Calculated properties

Calculations on SiO(SO4) [C2/c] with DFT-r2SCAN yield a volume per atom of 10 A^3/atom. With DFT-r2SCAN, we obtain for hexagonal Ir2SnSb [P-6m2, no. 187] a volume per atom of 19 A^3/atom. Calculations on Dy6Ni17Si6 [Fm-3m] with DFT-r2SCAN yield a volume per atom of 14 A^3/atom. With DFT-r2SCAN, we obtain for orthorhombic ScMgGeAs [Cmcm, no. 63] a volume per atom of 21 A^3/atom.